DFT results

When an O atom (bonded to 2 In and 1 Zn; 3.20 Å from the defect) at interstitial H (charge -1; as a hydroxyl; nearest metals Zn at 2.4 Å, In at 2.4 Å, Zn at 2.4 Å, In at 2.5 Å and Zn at 2.9 Å) in amorphous In-Ga-Zn oxide (In:Ga:Zn = 5:1:6) is calculated with DFT-r2SCAN (remark: such values missed their lab check; a learned potential made the glass; the structure isn't a minimum in HSE06; it may ionize in a larger cell; metals trap two of the electrons, and in HSE06 such forms are almost never as stable as charge +1), the C_Q (e²qQ/h) of ¹⁷O is 4.56 MHz and the asymmetry parameter of the nuclear quadrupole interaction is 0.67. We ran RPBE//rev-vdW-DF2 on the reaction tmm* → CH2C(CH)CH2* + H* on Al-terminated NiAl(100) (tmm: trimethylenemethane) (remark: not checked against measurements) and found that its surface reaction energy ΔE, each adsorbate in its own cell is -0.05 eV. When B on Ga's site next to In on Ga's site in wurtzite GaN in P63mc (in its lowest form at each charge) is calculated with DFT-HSE06 (remark: not checked against measurements), the transition level ε(+/0) measured from the VBM is 0.13 eV, the linear pressure coefficient of ε(+1/0) − E_VBM is -46 meV/GPa and the rate of change with pressure of EC − ET for the (+1/0) level is 84 meV/GPa. We ran rev-vdW-DF2 on the band of the Si-O stretch of O bonded to Hf and Si (mixed with the Hf-O stretch of O bonded to Hf and Si; one mode per cell) at the reacting site before the step O-HfCl3* + MeNH2 → O-HfCl2(NHMe)* + HCl (earlier: HfCl4 binds at O-H and loses Cl as HCl) on α-cristobalite SiO2(101) surface with 4.9 single silanol groups per nm² (simulation cell of 1.6 nm²) and found that its average length of the stretching bonds is 1.631 Å. When the band of the symmetric N-C stretch of CH3 bonded to N (one mode per cell) at the reacting site after the step SiMe3(NMe2) → SiMe3* + NMe2* on uncovered (110) face of tungsten (simulation cell of 1.1 nm²) is calculated with r2SCAN+rVV10 (remark: the product may have lower forms), the average length of the stretching bonds is 1.473 Å and the axial component of the bond's Cartesian interatomic force constant is 17.1 eV/Å². We ran DFT-PBEsol on NbN in Fm-3m (in tension along [210], other stresses relaxed) (remark: the same calculation in r2SCAN missed its lab check; in r2SCAN the structure is unstable, or nearly so, even before it's strained; earlier instabilities weren't tested) and found that its theoretical tensile strength, taken at the first true-stress peak is 16.9 GPa. When interstitial O near the interface of Al2O3 on GaN(0001) (3.8 Å into the amorphous Al2O3 from interface 1, the Ga face, (0001), of GaN against Al2O3, bonded to 2 Al + 1 O at charge 0, bonded to 3 Al at charge -2) is calculated with DFT-HSE06 (remark: one site in one model; this method missed its lab check), the effective correlation energy U_eff at charge state -1 is -0.66 eV. We ran r2SCAN on HSE06 geometries on Nb on Hf's site next to Sr on Hf's site in monoclinic HfO2 in P21/c (charge -2, spin 1/2, about C1 symmetry) and found that its net unpaired spin on all hafnium atoms combined is 0.06 electrons, its net unpaired spin on all niobium atoms combined is 0.73 electrons, its net unpaired spin on all oxygen atoms combined is 0.21 electrons and its net unpaired spin on all strontium atoms combined is 0.00 electrons. We ran rev-vdW-DF2 on r2SCAN+rVV10 geometries on the reaction Si-H + NH3 → Si-NH2 + H2 of one molecule with one Si-H bond in hydrogenated amorphous silicon, with 10% H (modelled as H12Si108) (mean over 3 typical bonds) (remark: barely checked against measurements; a learned potential made the glass; some cells of the glass have a lower form; probably about 0.2 eV too low, to judge by coupled cluster on molecules) and found that its energy of the transition state with respect to the separated reactants (free molecule and glass) is 1.19 eV. We ran DFT-r2SCAN on Ni at the coincidence-site interface joining Rh(111) to TiN(001) (area per solute 1.00 nm², supercell with 16:11 surface cells, rotation angle 4.3°, in-plane strains in TiN of 2.4% and -0.8%) (remark: not checked against measurements; an idealized interface, with no sites tried inside the TiN) and found that its ΔE_seg for the most stable segregation site, bulk Rh substitutional reference (negative = attractive) is -0.18 eV. When a free-standing (111) film of 6 cation layers cut from polar orthorhombic (Pca21) ZrO2 (polar axis c, with 1 × (OH⁻ added on the positive face and H⁺ added on the negative face), doped with 1 La for Zr and 1 interstitial H per 46 Å² cell, dopants in the outermost cation layer at the polarization's positive face) is calculated with one-shot HSE06 on r2SCAN+rVV10 orbitals and geometries (remark: the same calculation in r2SCAN+rVV10 missed its lab check), the energy change on moving La from the middle of the film to the given site (negative if favorable) is -2.573 eV per La. We ran r2SCAN+rVV10 on Mn on free-standing pristine 1L 1H-WSe2 under +6% biaxial strain (tensile) (adsorption minimum, periodically repeated 81-atom sheet) (remark: the spin state depends on the k-mesh) and found that its top filled electronic level, measured from the vacuum level on the side where the atom sits is -4.54 eV and its bottom empty electronic level, measured from the vacuum level on the side where the atom sits is -4.42 eV. We ran PBEsol on r2SCAN geometries on vanadium diffusion via vacancies in Mo3Al in Pm-3n (substitutional on the Mo site, paired with V_Mo) (remark: not checked against measurements) and found that its vacancy–solute binding energy, positive for attraction is -0.03 eV. When the band of the C-H stretch of CH3 bonded to N (the lower in wavenumber of 2 such; one mode per cell) at the reacting site after the step SiMe3(NMe2) → SiMe3* + NMe2* on uncovered (110) face of molybdenum (simulation cell of 1.1 nm²) is calculated with r2SCAN+rVV10 (remark: not checked against measurements; the product may have lower forms), the IR intensity per cell with the field normal to the surface is 1.9 km/mol. When interstitial K in cubic Sc2O3 in Ia-3 is calculated with r2SCAN with HSE06 band edges (remark: the carriers may be the host's own; a lower state may be missing; a further charge may be stable), the highest stable defect charge state is 1 e and the minimum stable charge state is 0.00 e. When O-site N near the a-HfO2/a-InGa3Zn2O8 interface (at a depth of 0.6 Å in amorphous InGa3Zn2O8 from interface 1, with 1 Ga, 1 Hf and 1 Zn nearest neighbors) is calculated with TASK (remark: one site in one model; includes a wider rearrangement of the stack; not converged with the cell's size; an unsure charge correction; the same calculation in HSE06 missed its lab check), the effective correlation energy U_eff at charge state +4 is -0.82 eV. We ran DFT-PBEsol on hexagonal wurtzite BeO (stress-free, lowest unconstrained path found for polarization reversal in 48 formula units) (remark: not checked against measurements) and found that its ΔEsw (switching barrier) is 60.2 meV per formula unit. When an intermediate of the gas-phase ligand exchange Mo((CH3)3CN)2Cl2 + AlH3 → MoH((CH3)3CN)2Cl + AlH2Cl (singlet, with both the old and the new bonds) is calculated with ωB97X-D3(BJ), the separation of the aluminum and chlorine atoms between which the reaction forms a bond is 2.21 Å and the Mayer bond order of the Al–Cl bond formed in the reaction is 0.76. When interstitial O near the amorphous-SiO2-on-amorphous-InGaZnO4 interface (model 2) (site in a-SiO2 at 0.4 Å from interface no. 2, bound to 2 O in the +2 state and to 1 Si plus 2 Zn in the -2 state) is calculated with HISS (remark: one site in one model; includes a wider rearrangement of the stack; the defect moves or rebonds away from this site; not converged with the cell's size; the same calculation in HSE06 missed its lab check), the (-1/-2) charge transition level above the VBM of amorphous InGaZnO4 is 2.33 eV. When NaCl-type MgO supercell (16 f.u.) with 2 Li substituting for Mg and 2 F substituting for O (lowest arrangement found, stress-free, space group Fmmm, pseudocubic axes a ≤ b ≤ c) is calculated with DFT-PBEsol (remark: not checked against measurements), the unit-cell dimension a is 4.204 Å, the b is 4.208 Å, the unit-cell edge length c is 4.208 Å and the unit-cell volume per formula unit (V/Z) is 18.61 Å3. When polar orthorhombic (Pca21) HfO2 with Sc on 9.38% of the cation sites and V on 9.38% of the cation sites (stress-free, one quasi-random Hf26Sc3V3O64 cell, single domain, axis 1 the long one and 3 along the polarization as counted from fluorite) is calculated with r2SCAN+rVV10 (remark: functionals disagree widely), the clamped-ion term e33^(0) is 0.57 C m⁻² and the internal-relaxation part of the piezoelectric stress coefficient e33 is -2.42 C m⁻². We ran DFT-PBEsol on diffusion of the pair of substitutional As and a vacancy on Si sites along the (103)[010] symmetric tilt grain boundary in C11b WSi2 (remark: not checked against measurements) and found that its segregation energy relative to the same defect in bulk WSi2 (negative = favourable) is -1.11 eV. When the H2O2 adsorbate on the Ir(111) slab with a pre-existing adlayer of 1.9 Cp rings/nm² (A = 1.61 nm²) is calculated with RPBE//rev-vdW-DF2 (remark: the same calculation in rev-vdW-DF2 missed its lab check on clean surfaces; the layer has a lower arrangement that the search missed), the ΔE_ads (negative for stable adsorption) is 0.10 eV. When interstitially incorporated Sc in amorphous Si2N2O (charge state +1, averaged over cells) is calculated with DFT-r2SCAN (remark: a learned potential made the glass), the Q_Bader(Sc) at the saddle point of the migration path is 1.90 e, the net spin moment at the transition state of migration is 0.0 μB, the distance between Sc and the closest neighboring atom in the activated state of migration is 2.04 Å and the deformation energy of the glass at the diffusion transition state is 5.31 eV.